Calculated properties

With r2SCAN molecular dynamics, we obtain for a primary Te recoil in Sb2Te3 (quintuple-layer tetradymite, 6 bonded Sb, 140 atoms at 0 K with the r2SCAN+rVV10 lattice, PKA direction roughly 3° from [10-10], 36° from pointing at a bonded neighbour, its line passing 1.9 Å from the Sb atom 2.6 Å ahead, a single 10.9 eV recoil event) a kinetic energy of the primary knock-on atom at 7.97 fs of 10.68 eV, a kinetic energy of the primary knock-on atom at 10.77 fs of 10.49 eV, a kinetic energy of the primary knock-on atom at 16.45 fs of 9.92 eV, a kinetic energy of the primary knock-on atom at 25.37 fs of 8.45 eV, a kinetic energy of the primary knock-on atom at 35.23 fs of 6.35 eV and a kinetic energy of the primary knock-on atom at 55.64 fs of 3.71 eV.

With r2SCAN molecular dynamics, we obtain for a recoiling W atom in WSe2 (2H polytype, bonded to 6 Se, 150-atom cell at 0 K, at r2SCAN+rVV10's lattice, kicked along [1 -0.71 -0.29 -0.73], 24° from pointing at a bonded neighbour, on a line that passes 1.0 Å from the Se atom 2.3 Å ahead, one trajectory after a recoil of 27.1 eV) a kinetic energy of the primary knock-on atom at 95.34 fs of 3.84 eV, a kinetic energy of the primary knock-on atom at 140.98 fs of 1.59 eV, a kinetic energy of the primary knock-on atom at 209.9 fs of 0.65 eV, a kinetic energy of the primary knock-on atom at 317.77 fs of 1.01 eV, a kinetic energy of the primary knock-on atom at 469.7 fs of 0.61 eV and a kinetic energy of the primary knock-on atom at 709.7 fs of 0.14 eV.

Calculations on a recoiling Sb atom in GaSb (space group F-43m) (bonded to 4 Ga, 144-atom cell at 0 K, kicked about 3° off [110], 33° from pointing at a bonded neighbour, on a line that passes 0.2 Å from the Sb atom 4.3 Å ahead, one trajectory after a recoil of 15.7 eV) with r2SCAN molecular dynamics yield a kinetic energy of the primary knock-on atom at 864.79 fs of 0.26 eV and a kinetic energy of the primary knock-on atom at 1292.29 fs of 0.09 eV.

Calculations on a recoiling N atom in Si2N2O (sinoite structure, axes c < b < a, bonded to 3 Si, 200-atom cell at 0 K, kicked along [-0.82 0.89 1], 38° from pointing at a bonded neighbour, on a line that passes 1.0 Å from the O atom 2.5 Å ahead, one trajectory after a recoil of 20.6 eV) with r2SCAN molecular dynamics yield a kinetic energy of the primary knock-on atom at 2.67 fs of 17.02 eV, a kinetic energy of the primary knock-on atom at 4.02 fs of 13.27 eV, a kinetic energy of the primary knock-on atom at 5.46 fs of 10.51 eV, a kinetic energy of the primary knock-on atom at 7.96 fs of 9.71 eV, a kinetic energy of the primary knock-on atom at 11.8 fs of 7.43 eV and a kinetic energy of the primary knock-on atom at 17.15 fs of 4.05 eV.

With r2SCAN molecular dynamics, we obtain for a recoiling O atom in InGaZnO4 (layered, Ga/Zn-ordered structure, axes b < a < c, bonded to 2 Ga and 2 Zn, 182-atom cell at 0 K, kicked along [-0.03 -1 -0.16], 44° from pointing at a bonded neighbour, on a line that passes 0.7 Å from the Ga atom 3.9 Å ahead, one trajectory after a recoil of 17.2 eV) (remark: may be off, as a trajectory didn't conserve energy well) a kinetic energy of the primary knock-on atom at 313.71 fs of 0.02 eV and a kinetic energy of the primary knock-on atom at 467.46 fs of 0.06 eV.

Calculations on a recoiling W atom in WS2 (2H polytype, bonded to 6 S, 150-atom cell at 0 K, at r2SCAN+rVV10's lattice, kicked along [-1 0.52 0.48 0.11], 36° from pointing at a bonded neighbour, on a line that passes 0.9 Å from the W atom 3.0 Å ahead, one trajectory after a recoil of 35.7 eV) with r2SCAN molecular dynamics yield a kinetic energy of the primary knock-on atom at 8.61 fs of 32.06 eV, a kinetic energy of the primary knock-on atom at 12.54 fs of 28.42 eV, a kinetic energy of the primary knock-on atom at 18.97 fs of 22.16 eV, a kinetic energy of the primary knock-on atom at 27.6 fs of 14.07 eV, a kinetic energy of the primary knock-on atom at 42.9 fs of 5.05 eV and a kinetic energy of the primary knock-on atom at 62.16 fs of 3.42 eV.

Calculations on a primary O recoil in HfO2 (baddeleyite, monoclinic angle β = 99°, a < b < c, 3 Hf nearest neighbours, 192-atom box at 0 K, PKA kicked along [1 -0.98 0.34], 17° off the direction to a bonded neighbour, path passing 0.6 Å from the Hf atom 2.0 Å in front, single trajectory with a 42.8 eV PKA) with r2SCAN molecular dynamics (remark: the pseudopotentials are a few % off in the closest collision) yield a kinetic energy of the primary knock-on atom at 2.48 fs of 36.86 eV, a kinetic energy of the primary knock-on atom at 4 fs of 21.33 eV, a kinetic energy of the primary knock-on atom at 5.71 fs of 8.41 eV, a kinetic energy of the primary knock-on atom at 8.58 fs of 26.64 eV, a kinetic energy of the primary knock-on atom at 12.23 fs of 27.89 eV and a kinetic energy of the primary knock-on atom at 18.44 fs of 22.67 eV.

Calculations on a primary P recoil in InP (space group F-43m) (single 10.9 eV recoil event, 4 In nearest neighbours, 144-atom supercell at 0 K, initial velocity ~3° from [100] and 52° from the vector to one of those neighbours, aimed to miss the In atom 4.5 Å ahead by 1.9 Å) with r2SCAN molecular dynamics yield a kinetic energy of the primary knock-on atom at 437.37 fs of 0.45 eV and a kinetic energy of the primary knock-on atom at 651.29 fs of 0.09 eV.

Calculations on a recoiling B atom in BN (hexagonal BN structure, bonded to 3 N, 192-atom cell at 0 K, at r2SCAN+rVV10's lattice, kicked about 3° off [11-20], 33° from pointing at a bonded neighbour, on a line that passes 0.1 Å from the B atom 2.5 Å ahead, one trajectory after a recoil of 81 eV) with r2SCAN molecular dynamics yield a kinetic energy of the primary knock-on atom at 2.08 fs of 64.08 eV, a kinetic energy of the primary knock-on atom at 3.02 fs of 57.21 eV, a kinetic energy of the primary knock-on atom at 4.75 fs of 49.81 eV, a kinetic energy of the primary knock-on atom at 7.01 fs of 21.15 eV, a kinetic energy of the primary knock-on atom at 10.06 fs of 1.46 eV and a kinetic energy of the primary knock-on atom at 15.5 fs of 1.46 eV.

With r2SCAN molecular dynamics, we obtain for a recoiling P atom in GaP (space group F-43m) (bonded to 4 Ga, 144-atom cell at 0 K, kicked about 3° off [100], 52° from pointing at a bonded neighbour, on a line that passes 1.8 Å from the Ga atom 4.2 Å ahead, one trajectory after a recoil of 13.1 eV) a kinetic energy of the primary knock-on atom at 433.37 fs of 0.05 eV and a kinetic energy of the primary knock-on atom at 652.5 fs of 0.14 eV.

With r2SCAN molecular dynamics, we obtain for a primary Sb recoil in AlSb (space group F-43m) (single 14.3 eV recoil along [0.32 -0.48 1] in a 144-atom cell at 0 K, 4-fold Al coordination, launched 26° from the vector to a bonded neighbour, initial line of flight passing 1.2 Å from the Al atom 2.4 Å ahead) a kinetic energy of the primary knock-on atom at 7.58 fs of 13.61 eV, a kinetic energy of the primary knock-on atom at 10 fs of 13.07 eV, a kinetic energy of the primary knock-on atom at 15.01 fs of 11.46 eV, a kinetic energy of the primary knock-on atom at 23.33 fs of 8.38 eV, a kinetic energy of the primary knock-on atom at 35.27 fs of 5.83 eV and a kinetic energy of the primary knock-on atom at 50.4 fs of 4.20 eV.